Computed values

compound & symmetry & system & theory & remark & result \\
\hline
monoclinic BrNaO2 (010) & P2_1/c & 11.3 Å film & HSE06 & - & calculated smallest direct gap 3.724 eV \\
monoclinic Mo5S3Se7 & Cm & neutral Va(Mo) (site 5 of 5), 45-atom cell & HSE06+D3(BJ) & doubtful: a hybrid seldom loses a moment, so this one has probably kept a false state from its start & calculated widest gap near the Fermi level 0.475 eV; net spin moment of the cell 0.000 μB; largest spin moment on one atom 0.234 μB \\
trigonal Al4InN8Ti3 & P3m1 & - & mBEEF & doubtful: it includes the strain energy of another functional's geometry & formation energy -1.2 eV/atom \\
L10 FePt & P4/mmm & - & PBEsol+DMFT & - & largest lasting moment of a d shell in the paramagnet 2.661 μB; largest instantaneous moment of a d shell 2.867 μB \\